According to B3LYP-D4/C-PCM with no outer waters, [Zr(CH3O3S)(OH)3(H2O)2] dissolved in water (distorted octahedral, singlet, ligand bound by 1 sulfuryl O; ligand, in any protonation state: methanesulfonate) has a bond length from Zr to the ligand's sulfuryl O of 2.215 Å, a d_min(Zr–OH) of 1.978 Å, a maximum Zr–OH bond distance of 1.994 Å, a length of the shortest Zr–OH₂ bond of 2.329 Å and a longest Zr–O(aqua) distance of 2.362 Å.